Simulation summary

DFT (LDA) gives spinel V2LiO4 (ε_[001] = -1.5%, uniaxial) a net spin moment of 0.31 μ_B/atom.

DFT-r2SCAN predicts that Li3Ga3VO8 (C2/m) has a net spin moment of 0.07 μ_B/atom.